Computed values

According to r2SCAN, the neutral point defect v_{W} (site 2 of 2) in Ti2TaW2N5 in P3m1, #156 (40-atom cell, from the pure elements) has a defect formation enthalpy ΔHf of -0.04 eV.
According to r2SCAN, the neutral point defect v_{Ta} (site 3 of 3) in Ta6Nb5 in C2/m, #12 (33-atom cell, Ta-rich) has a defect formation enthalpy ΔHf of 3.08 eV.
At the r²SCAN+SOC level, a neutral N interstitial in LaScC in Pmmn (36-atom cell, from the pure elements) (remark: doubtful: it includes the strain energy of another functional's geometry) shows a defect formation enthalpy ΔHf of -2.82 eV.
At the HSE06 level, the neutral point defect v_{Cl} in Ba3SiCl2 in Immm, #71 (30-atom cell, from the pure elements) (remark: doubtful: it includes the strain energy of another functional's geometry) shows a defect formation enthalpy ΔHf of 4.43 eV.
At the r2SCAN level, the neutral point defect v_{Au} in Sr2Pt3AuSi4 in P-4m2, #115 (40-atom cell, from the pure elements) shows a defect formation enthalpy ΔHf of 1.05 eV.
According to BLYP, the neutral point defect v_{Ge} in La4Ge3 in I-43d, #220 (28-atom cell, Ge-rich) (remark: doubtful: it includes the strain energy of another functional's geometry) has a defect formation enthalpy ΔHf of 2.48 eV.
According to HSE06, the neutral point defect v_{Ti} (site 3 of 3) in Ti3Nb2CN4 in I4mm, #107 (50-atom cell, from the pure elements) (remark: doubtful: it includes the strain energy of another functional's geometry) has a defect formation enthalpy ΔHf of 2.53 eV.
According to HSE06, a neutral Nb vacancy in NbAuAl in I4mm (27-atom cell, from the pure elements) (remark: doubtful: it includes the strain energy of another functional's geometry) has a defect formation enthalpy ΔHf of 1.66 eV.
At the PET-OMat-S (machine-learned potential) level, the neutral point defect v_{S} (site 2 of 2) in Pb6S2SeTe3 in C2, #5 (36-atom cell, from the pure elements) shows a defect formation enthalpy ΔHf of 1.96 eV.
According to HSE06, the neutral point defect v_{Ni} in Y5NiPb3 in P6_3/mcm, #193 (36-atom cell, from the pure elements) (remark: doubtful: it includes the strain energy of another functional's geometry) has a defect formation enthalpy ΔHf of 0.17 eV.
At the PET-OMat-S (machine-learned potential) level, the neutral point defect v_{Ti} (8-fold site) in Ti5Ta5Si6 in Amm2, #38 (32-atom cell, from the pure elements) shows a defect formation enthalpy ΔHf of 2.61 eV.
According to PBEsol, the neutral point defect v_{In} (site 5 of 7) in ordered In0.875Ga0.125As0.125Sb0.875 in P1, #1 (48-atom cell, from the pure elements) has a defect formation enthalpy ΔHf of 2.73 eV.
According to r²SCAN+D3(BJ)+SOC, a neutral Sb-on-Ag antisite in AgIn3Sb2Te2 in P-4m2 (32-atom cell, from the pure elements) (remark: doubtful: it includes the strain energy of another functional's geometry) has a defect formation enthalpy ΔHf of 1.99 eV.
At the HSE06 level, the neutral point defect v_{Au} (site 2 of 2) in SrAuAs in P-6m2, #187 (36-atom cell, from the pure elements) (remark: doubtful: it includes the strain energy of another functional's geometry) shows a defect formation enthalpy ΔHf of 0.68 eV.
At the r2SCAN level, a neutral Se-on-Ni antisite in a sheet of NiSe2 (36-atom cell, Se-rich) shows a defect formation enthalpy ΔHf of 0.98 eV.
At the PET-OMat-S (machine-learned potential) level, the neutral point defect Au_{Ni} (site 2 of 3) in Ni3Au3InSn5 in P3m1, #156 (36-atom cell, from the pure elements) shows a defect formation enthalpy ΔHf of 0.48 eV.